DFT results

| Crystal | Space group | System | Method | Remark | Result |
|---|---|---|---|---|---|
| ruthenium monoaluminide | #221 | bound S–vacancy pair, with the vacancy on the Al site, | r²SCAN+rVV10 on rescaled r²SCAN geometries | not checked against measurements; the lone vacancy reconstructs, with one Ru atom moved from its own site to a site of Al | log10 of the vacancy concentration per host atom required to trap 50% of the S at 100 °C -73.7; log10 of the vacancy concentration per host atom required to trap 50% of the S at 400 °C -40.8; log10 of the vacancy concentration per host atom required to trap 50% of the S at 800 °C -25.5 |
| gas-phase reaction SeHMe → SeH + Me | - | - | PBE0-D3(BJ) | - | reactant Se-C distance to the leaving group 1.948 Å; total Wiberg-Mayer bond order to the leaving ligand 1.02; k_rel (relaxed force constant) of the bond undergoing dissociation 259 N/m; atoms-in-molecules (AIM) charge on the leaving ligand in the reactant -0.06 e; electronic dissociation energy to unrelaxed fragments 319 kJ/mol |
| amorphous SiO2 with a surface OH concentration of 4.1 × 10¹⁴ cm⁻² | - | etch step (*O)SiF3 + HF(g) → *OH + SiF4(g) (HF breaking the last Si-O back bond; once the site has reacted with 2 HF), initial bond lengths at one Si site: Si–F 1.56, 1.57, 1.57 Å, Si–O 1.60 Å, cell area 1.45 nm² | ωB97M-V//r²SCAN+rVV10 with a CCSD(T) cluster correction | not checked against measurements; one patch of a glass that a learned potential made; one site of one small amorphous model; the surface is metastable, as it has a lower form | E_ads of the reactant prior to reaction (more negative = stronger binding) -0.44 eV; energy change of reaction, separated reactants to products after desorption 0.04 eV; energy of the adsorbed product state with respect to the separated reactants -0.31 eV |
| monoclinic P21/c Hf0.5Zr0.5O2 with 6.25% cation-site Gd doping and 1.56% of O sites vacant for charge compensation | - | on a (001) polar-phase template at +1% epitaxial strain, in its own energetically favored orientation, one Hf15Zr15Gd2O63 quasirandom configuration | r²SCAN+rVV10 | not checked against measurements | total energy relative to the ferroelectric orthorhombic (Pca2_1) film -21.8 meV per formula unit |
| In-Ga-Zn oxide (amorphous, 1:1:4 metal atomic ratio) | - | O atom (bonded to 4 Zn at 1.98 to 2.00 Å), melt-quench model no. 4, without defects | HSE06 on r²SCAN geometries | such values missed their lab check; a learned potential made the glass; the sign means little, as η is near 1 | ¹⁷O NMR quadrupolar coupling parameter C_Q 1.81 MHz |
| In-Ga-Zn oxide (amorphous, 1:3:2 metal atomic ratio) | - | O atom (bonded to 2 Ga and 1 Zn at 1.82 to 1.94 Å), melt-quench model no. 1, without defects | r²SCAN with semicore states | such values missed their lab check; a learned potential made the glass | ¹⁷O NMR quadrupolar coupling parameter C_Q 4.39 MHz |
| wz-AlN:Li,P with 8.33% Li and 8.33% P as percentages of all cation sites | - | 0 GPa, Al40Li4P4N48 quasirandom supercell, single configuration | LDA | - | longitudinal wave velocity along the c axis at constant electric displacement 9.64 km s⁻¹ |
| splitting of adsorbed MoOCl2 into adsorbed MoOCl and one chlorine adatom on the silicon-terminated (10-11) plane of hexagonal MoSi2 | - | - | optB88-vdW//rev-vdW-DF2 | this method puts whole depositions too far uphill | energy of reaction with all species adsorbed separately -0.07 eV |